Calculations on amorphous TiO2–Ta2O5 (90.7 mol% TiO2, 9.3 mol% Ta2O5) with r²SCAN+rVV10 (remark: a learned potential made the glass) yield a density ρ of 4.84 g/cm3. With r²SCAN, we obtain for amorphous SiO2–Al2O3 (91.3 mol% SiO2, 8.7 mol% Al2O3) (remark: a learned potential made the glass) a dielectric constant κ (static) of 4.293.